First-principles data

We ran PBEsol on the calcium palladium gold silicide CaPdAuSi2 (space group #22) and found that its DOS within ~0.4 eV of EF is 0.416 states/eV per atom and its mixing enthalpy with respect to I4/mmm CaPd2Si2 and I4/mmm CaAu2Si2 is 3.471 meV atom⁻¹.

We ran PBEsol on ZrSeTe (space group #187) (remark: doubtful: the average over energy may be far from the value at the Fermi level itself, and can even change the other way) and found that its DOS within ~0.4 eV of EF is 0.557 states/eV per atom.

When neutral V_Si in fluorite-type CoSi2 (calculated in a cell of 48 atoms) is calculated with PBE (remark: doubtful), the DOS within ~0.4 eV of EF is 0.440 states/eV per atom.

When Sr5P3O12 (space group #2) is calculated with PBE, the DOS within ~0.4 eV of EF is 0.096 states/eV per atom.

We ran PBEsol on Cu_Co in orthorhombic CoP (1 out of 16) and found that its DOS within ~0.4 eV of EF is 0.517 states/eV per atom.

When neutral V_Si (site 1 of 8) in hafnium titanium silicide HfTi7Si8 (space group #6) (calculated in a cell of 32 atoms) is calculated with r2SCAN, the DOS within ~0.4 eV of EF is 0.487 states/eV per atom.

When an isolated sheet of molybdenum rhenium sulfide MoReS4 is calculated with PBE, the DOS within ~0.4 eV of EF is 0.399 states/eV per atom.

When neutral V_Na in sodium aluminum silicide NaAlSi (space group #129) (calculated in a cell of 24 atoms) is calculated with BLYP, the DOS within ~0.4 eV of EF is 0.234 states/eV per atom.

We ran PBE on Li2Sn5 (space group P4/mbm) (remark: doubtful) and found that its DOS within ~0.4 eV of EF is 0.367 states/eV per atom.

We ran PBE on Ca_Sr in strontium platinum germanide SrPtGe3 (space group #107) (doped with 11.1% calcium) and found that its DOS within ~0.4 eV of EF is 0.339 states/eV per atom.

When As_Si in Ta4C3Si (space group #194) (doped with 16.7% arsenic) is calculated with r2SCAN, the DOS within ~0.4 eV of EF is 0.329 states/eV per atom.

When Sr2TiNbO6 (space group Fm-3m) is calculated with PBEsol, the DOS within ~0.4 eV of EF is 0.201 states/eV per atom.